compound & space group & method & formation energy from the elements [eV/atom] \\
\hline
C3N & Cmmm & r²SCAN+rVV10 & 0.01 \\
trigonal Br9 Mn2 Pb1 Rb3 & No. 164 & r²SCAN+U+rVV10 & -1.50 \\
tetragonal Cu1 In1 Si1 Te4 & No. 82 & r²SCAN+rVV10 & -0.22 \\
Zr2NbAl & P4/mmm & DFT (r2SCAN) & -0.22 \\
tetragonal Au1 Hf1 In1 Mg1 & No. 99 & DFT (r2SCAN) & -0.38 \\
monoclinic Ag1 Ga1 Mg4 & No. 12 & DFT (r2SCAN) & -0.11 \\
rhombohedral Ag1 Ir2 Sn4 & No. 166 & DFT (r2SCAN) & -0.19 \\
trigonal Cu2 Mg2 Sb4 Sr3 & No. 164 & r²SCAN+rVV10 & -0.86 \\
triclinic C₁₄H₁₂ClNO₂S & No. 2 & r²SCAN+rVV10 & -0.16 \\
triclinic Co10 O27 Sr12 & No. 1 & r²SCAN+U & -2.18 \\
tetragonal Ca1 K2 P2 Yb1 & No. 115 & r²SCAN+rVV10 & -0.96 \\
cupromolybdite (Cu₃Mo₂O₉) & - & DFT (r2SCAN) & -1.51 \\
monoclinic Ag2 F6 V1 & No. 14 & r²SCAN+U & -2.24 \\
monoclinic As1 Ga1 Rb1 & No. 12 & r²SCAN+rVV10 & -0.51 \\
tetragonal Ga1 Mn1 Pt1 Rh1 & No. 119 & DFT (r2SCAN) & -0.71 \\
CrSbO4 & P21/c & r²SCAN+U & -1.99 \\
monoclinic Au1 Sr1 Zn11 & No. 12 & DFT (r2SCAN) & -0.17 \\
LaZrTe3 & C2/m & r²SCAN+rVV10 & -1.42 \\
orthorhombic Co1 Ir1 Rh1 Ta1 & No. 47 & DFT (r2SCAN) & -0.51 \\
YRuF6 & C2/m & DFT (r2SCAN) & -3.09 \\
NaPu4Cl10 & I4/m & r²SCAN+U & -2.36 \\
trigonal O9 Rh2 Sc1 Sr4 & No. 150 & DFT (r2SCAN) & -2.55 \\
monoclinic C1 Nb2 Sn1 & No. 12 & DFT (r2SCAN) & -0.43 \\
tetragonal Ag3 Al1 La1 & No. 107 & DFT (r2SCAN) & -0.24 \\
rhombohedral Mn1 Na3 Rh3 S8 & No. 166 & DFT (r2SCAN) & -0.91 \\
hexagonal B1 Lu1 Pt2 & No. 180 & DFT (r2SCAN) & -1.08 \\
tetragonal Al4 Sr1 Zn3 & No. 123 & DFT (r2SCAN) & -0.21 \\
monoclinic O4 V1 Zn2 & No. 12 & r²SCAN+U & -1.97 \\
tetragonal Cr5 Si2 V1 & No. 115 & DFT (r2SCAN) & -0.24 \\
monoclinic Ba3 Ca1 Cu6 La2 O13 & No. 8 & r²SCAN+U & -2.11 \\
rhombohedral Li6 O6 Pa1 & No. 166 & DFT (r2SCAN) & -2.46 \\
tetragonal Au1 La2 Pd4 Zn3 & No. 115 & DFT (r2SCAN) & -0.67 \\